DFT results

Task: estimate the rVV10 result for Ge3Cl8 (F-43c).
Answer: CBM effective mass 0.94 m_e

Task: estimate the LDA result for SrAuO₂ (R-3m).
Answer: calculated electronic band gap 0.00 eV

Q: What does PBEsol give for Ta₄AuC₂As (P-6m2) (-1.6% biaxial strain in the (0001) plane)?
A: The near-Fermi-level density of states (DOS, window half-width ≈ 0.2 eV) is 0.407 states/eV per atom, the strain energy per atom is 5.848 meV atom⁻¹ and the average in-plane stress (σ_xx + σ_yy)/2 (tensile > 0) is -3.968 GPa.

Task: estimate the HSE06 result for PdIn₅ (P4/mmm).
Answer: ΔE_f -0.25 eV per atom

Task: estimate the HSE06 result for Zn3SeTe2 (C222) (remark: doubtful).
Answer: harmonic mean of the directional hole effective masses 0.341 m_e

Task: estimate the PBEsol result for Rb₂LiAsF₆ (Fm-3m) (-1.2% uniaxial strain along [001]).
Answer: calculated electronic band gap 4.51 eV

Q: What does r2SCAN give for AuC₆F₅ (Cmcm) (remark: doubtful: it includes the strain energy of another functional's geometry)?
A: The ΔE_f is -0.71 eV per atom.

Task: estimate the r2SCAN result for NaScTe₂ (R-3m).
Answer: average volume per atom 28.9 Å3/atom

Task: estimate the PET-OMAD-S (machine-learned potential) result for SrY₂Te₄ (P2/m).
Answer: min. optical phonon freq. at Γ (imag. as negative) 46.19 1/cm

Task: estimate the HSE06 result for WCo4Au4 (Cm) (on the lattice of WCo4Rh4).
Answer: calculated electronic band gap 0.00 eV

Q: What does PBEsol give for Ir₂NiCuAl₆ (Amm2) (at 10 GPa)?
A: The optical reflectivity at a wavelength of 589 nm is 43.92 %, the index of refraction at 589 nm is 3.064, the imaginary refractive index (589 nm) is 2.310, the index of refraction at 193 nm is 1.920 and the imaginary refractive index (193 nm) is 2.410.

Task: estimate the PBEsol result for Cd2CoC10N4O8H14Cl4 (P-1) (remark: doubtful).
Answer: K_0 18 GPa

Task: estimate the rev-vdW-DF2 result for GeAs₂Te₄ (R-3m) (-2% uniaxial strain along [11-20]).
Answer: average volume per atom 27.6 Å3/atom

Q: What does r2SCAN give for Nb2Ti3N5 (P-6m2) (on the lattice of Nb2Mo3N5)?
A: The near-Fermi-level density of states (DOS, window half-width ≈ 0.2 eV) is 0.229 states/eV per atom, the spin polarisation in the vicinity of the Fermi level is -69.27 % and the maximum site-projected spin moment is 0.715 Bohr magnetons.

Task: estimate the AM05 result for ordered Sn₀.₅Ge₀.₅Pb₂ (P3m1) (remark: doubtful: it includes the strain energy of another functional's geometry).
Answer: ΔE_f 0.29 eV per atom

Q: What does HSE06 give for CaCo2Sn2 (I4/mmm)?
A: The ΔE_f is 0.05 eV per atom.